Calculated properties

Q: What does r²SCAN give for Lu substituting for Y (site 2 of 2) in Y3GeTe2 in C2/m (1 in 18)?
A: The substitution energy is 0.42 eV.

Task: estimate the r²SCAN result for As4 La2 Zn1 in P$\bar{4}$m2.
Answer: density of states within about 0.4 eV of the Fermi energy 0.237 states/eV per atom

Q: What does r²SCAN+rVV10 give for In2 Nb1 Se6 Ta2 in C2?
A: The density of states within about 0.4 eV of the Fermi energy is 0.311 states/eV per atom.

Q: What does r²SCAN give for a neutral Ti vacancy in a sheet of ZrTi2Sn2Se10 (30-atom cell) (remark: doubtful)?
A: The electron work function is 6.02 eV.

Task: estimate the r²SCAN+D3(BJ) result for the (100) Hf1 Pd2 Pt1 surface in I4/mmm (7.9 Å film).
Answer: density of states within about 0.2 eV of the Fermi energy 0.279 states/eV per atom

Q: What does GW (G0W0 from r²SCAN) give for Al1 C1 O1 Y1 in P6$_{3}$mc?
A: The theoretical E$_{g}$ is 2.34 eV.

Task: estimate the WC result for the (10$\bar{1}$1) Ni1 Rh4 surface in R$\bar{3}$m (9.2 Å film).
Answer: magnetic moment per atom 0.18 μB per atom

Task: estimate the optPBE-vdW result for the (101) surface of IrNi4 in I4/m (9.0 Å film).
Answer: electron work function 5.03 eV

Task: estimate the PBEsol result for Pb6 S2 Se1 Te3 in Pmmm (remark: doubtful: the cell and its end members may not have kept one structure).
Answer: enthalpy of mixing ΔH$_{mix}$ from the Pmmm end members Pb$_{2}$TeSe and Pb$_{2}$TeS 7.337 meV per atom

Q: What does LDA give for the (001) Al3 Fe2 surface in I4/mmm (14.2 Å film) (remark: doubtful: it includes the strain energy of another functional's geometry)?
A: The surface energy σ is 1.29 J/m^2.

Q: What does r²SCAN give for carbon incorporated on the phosphorus sublattice (site 1 of 2) in ordered AlP$_{0.5}$As$_{0.25}$Sb$_{0.25}$ in I$\bar{4}$ (1 in 8)?
A: The a is 5.636 Å, the lattice constant c is 11.22 Å, the average of the 4 shortest interatomic distances from the doping site is 1.993 Å and the volumetric strain based on volume per atom is -3.410 %.

Q: What does HSE12 give for the (101) Hf1 P2 Sc2 surface in P4/mbm (12.7 Å film)?
A: The electron work function is 3.66 eV.

Task: estimate the r²SCAN result for A15 Nb3Ge in Pm-3n.
Answer: density of states within about 0.4 eV of the Fermi energy 1.046 states/eV per atom

Task: estimate the PET-OMAD-S (machine-learned potential) result for CdPtGe in Pnma (remark: doubtful: it relaxed to a cell whose proportions differ from the given one's by over 8%).
Answer: K$_{0}$ 119 GPa

Q: What does PBEsol give for rhodium incorporated on the tantalum sublattice in orthorhombic LaTaO$_{4}$ (1 in 4)?
A: The net spin magnetisation per cell is 2 Bohr magnetons.

Q: What does r²SCAN give for the (001) Co6 Sc1 Ti5 surface in Immm (6.3 Å film) (remark: doubtful)?
A: The surface energy σ is 2.48 J/m^2.

Task: estimate the HSE06 result for silver incorporated on the mercury sublattice in Hg3 Y1 in P6$_{3}$/mmc (1 in 18).
Answer: density of states within about 0.4 eV of the Fermi energy 0.444 states/eV per atom

Task: estimate the HSE06 result for Sr substituting for Y (12-fold site) in Y4CuIn in P21/m (1 in 16).
Answer: substitution energy 0.57 eV

Q: What does PBEsol give for a neutral vacancy on the oxygen sublattice in O1 Po1 Sr2 in P4/nmm (32-atom cell, from the pure elements)?
A: The defect formation energy is 6.03 eV.

Task: estimate the PBEsol result for antimony incorporated on the bismuth sublattice in Bi2 K4 Zn1 in C222$_{1}$ (1 in 8).
Answer: substitution energy -0.20 eV

Task: estimate the MS-B86bl result for a (001) film of Au2 Ni1 Zn2 (about 11 Å thick (on the ordered crystal's own axes)).
Answer: density of states within about 0.2 eV of the Fermi energy 0.456 states/eV per atom

Task: estimate the HSE03 result for sulfur incorporated on the selenium sublattice (site 1 of 3) in a sheet of ordered WSe$_{1.5}$Te$_{0.5}$ (8.33% S) (remark: doubtful).
Answer: electron affinity 5.17 eV

Q: What does r²SCAN give for Si substituting for As (site 1 of 3) in BaPt4As6 in C2/c (4.17% Si)?
A: The a is 8.744 Å, the length of lattice vector b is 8.378 Å, the lattice constant c is 12.06 Å, the average of the 4 shortest interatomic distances from the doping site is 2.450 Å and the volumetric strain based on volume per atom is -0.230 %.

Q: What does r²SCAN+D3(BJ) give for a sheet of Mo1 O6 Te1 Zn1 in P2$_{1}$2$_{1}$2 (2 layers)?
A: The electron affinity is 4.86 eV.

Task: estimate the PBEsol result for Sn substituting for P in Zn2PN3 in Cmc21 (1 in 6).
Answer: substitution energy 4.74 eV

Q: What does PBEsol give for the (11-20) surface of Ta4AuSiC2 in P-6m2 (6.3 Å film)?
A: The electron work function is 4.00 eV.

Q: What does HSE06 give for K2CdTiO4 in I-4?
A: The theoretical largest energy gap near the Fermi level is 4.526 eV and the theoretical energy of the lowest unoccupied state relative to the highest occupied state is 4.526 eV.

Q: What does PBEsol give for the (110) wurtzite-stannite Li$_{2}$CdGeS$_{4}$ surface (10.2 Å film)?
A: The E$_{vac}$ − E$_{VBM}$ is 5.93 eV.

Task: estimate the PBEsol result for a (110) film of Ca1 In1 La1 Zn1 (about 8 Å thick).
Answer: theoretical E$_{g}$ 0.00 eV

Q: What does r²SCAN give for Ge2 O8 Si1 Ti1 in Pmmm?
A: The average electron effective mass is 0.96 m0.

Task: estimate the HSE06 result for Ir1 La6 Te2 in P$\bar{6}$2m.
Answer: mean atomic volume 30.7 Å³ per atom

Task: estimate the SOGGA result for Al2 Co3 Ga2 in R$\bar{3}$m.
Answer: E$_{form}$ -0.42 eV atom⁻¹